Simulation summary

r2SCAN+rVV10 predicts that PbSiC2 in P-4m2 has a conduction-band effective mass of 0.28 m₀. DFT (PBE) gives B20 CoSi in P213 (+2.4% biaxial strain in the (111) plane) an atomic volume of 11.2 Å^3/atom.